DFT results

[r2SCAN] CaSr2Ge2 (space group P4/mbm, #127): E_f = -0.6 eV atom⁻¹
[r2SCAN] Co6Zr3Si5 (space group Pmmn, #59): E_f = -0.7 eV atom⁻¹
[r2SCAN+rVV10] VCsS3 (space group P-1, #2): E_f = -1.2 eV atom⁻¹
[r2SCAN] Zn5Ni3 (space group Cmmm, #65): E_f = -0.2 eV atom⁻¹
[r2SCAN] IrScF6 (space group R-3, #148): E_f = -2.9 eV atom⁻¹
[r2SCAN] BaZn2Ga (space group Amm2): E_f = -0.3 eV atom⁻¹
[r2SCAN+U] InMn3Tl4F12 (space group Im-3m, #229): E_f = -2.5 eV atom⁻¹
[r2SCAN] Pd3ScGe2 (space group C2/m, #12): E_f = -0.7 eV atom⁻¹
[r2SCAN+U] PuTlKBr6 (space group P-31c, #163): E_f = -1.6 eV atom⁻¹
[r2SCAN] Fe5VSi2 (space group R-3m, #166): E_f = -0.3 eV atom⁻¹
[r2SCAN+rVV10] Tl2AgBiBr6 (space group P21/c): E_f = -0.8 eV atom⁻¹
[r2SCAN] KFeTiSe3 (space group P21/m): E_f = -1.1 eV atom⁻¹
[r2SCAN] Cu (space group Im-3m): E_f = 0.0 eV atom⁻¹
[r2SCAN] PdK2RbF5 (space group P4/mbm, #127): E_f = -2.5 eV atom⁻¹
[r2SCAN+U] Rb3NiPu2O9 (space group P-3m1): E_f = -2.3 eV atom⁻¹
[r2SCAN] Zr2BS (space group P63/mmc): E_f = -1.4 eV atom⁻¹
[r2SCAN] Y4Pt3 (space group R-3): E_f = -1.2 eV atom⁻¹
[r2SCAN] Zn3Sr5 (space group I4/mcm, #140): E_f = -0.1 eV atom⁻¹
[r2SCAN] Zn2CuNi (space group Fm-3m, #225): E_f = -0.2 eV atom⁻¹
[r2SCAN+rVV10] GaZnCsAs2 (space group C2/m, #12): E_f = -0.5 eV atom⁻¹
[r2SCAN+U] PbCo2As2O8 (space group R-3, #148): E_f = -1.5 eV atom⁻¹
[r2SCAN] InY2La2 (space group R-3m, #166): E_f = -0.2 eV atom⁻¹
[r2SCAN] CuPd2Hf (space group P4/mmm, #123): E_f = -0.6 eV atom⁻¹
[r2SCAN] Au3Ag7Sb (space group P3m1, #156): E_f = 0.1 eV atom⁻¹
[r2SCAN+U] CaNiSiO4·H2O (space group Cc, #9): E_f = -2.2 eV atom⁻¹
[r2SCAN+rVV10] C4H9Br3FMnN (space group P2_1, #4): E_f = -0.5 eV atom⁻¹
[r2SCAN] Sc6As2PSe3 (space group C2/m, #12): E_f = -1.8 eV atom⁻¹
[r2SCAN] NiCaGe2 (space group Cmcm, #63): E_f = -0.6 eV atom⁻¹
[r2SCAN+rVV10] Y2TiTe4 (space group C2/m): E_f = -1.4 eV atom⁻¹
[r2SCAN+rVV10] ordered PbI1.5Br0.5 (space group P6_3mc, #186): E_f = -0.8 eV atom⁻¹
[r2SCAN] Sc5Mg4Zn2 (space group Pbam): E_f = -0.2 eV atom⁻¹
[r2SCAN] As2Te2O9 (space group Cc): E_f = -1.2 eV atom⁻¹